Computed values

Q: What does DFT-r2SCAN give for V₂MgO₅ (space group #63)?
A: The m_e* is 2.71 m0.

Task: estimate the DFT-HSE06 result for SnWSSe₂Te (space group #156) (remark: doubtful: it includes the strain energy of another functional's geometry).
Answer: formation energy -0.15 eV/atom

Q: What does DFT-r2SCAN give for AlNb₄ (space group #69) (ε_[001] = -0.75%, uniaxial)?
A: The distance from Nb to its farthest first-shell neighbor is 3.414 Å and the average lateral strain is 0.206 %.

Q: What does MS2 give for CdAg₄Sc₅ (space group #123) (in the Sc₅Ag₄In lattice)?
A: The density of electronic states g(E) within roughly 0.2 eV on either side of the Fermi level is 0.761 states/eV per atom.